crystal & case & functional & shortest nonbonded distance from adsorbate H to surface O [Å] & largest change in C-H bond length on adsorption [Å] & largest change in C-C bond length on adsorption [Å] \\
\hline
C$_{2}$H$_{6}$ on hydroxylated α-quartz SiO$_{2}$(0001) with 9.7 geminal (Q2) silanols per nm² & adsorbed without dissociation, 0.70/nm² & r2SCAN+rVV10 & 2.60 & 0.002 & 0.000 \\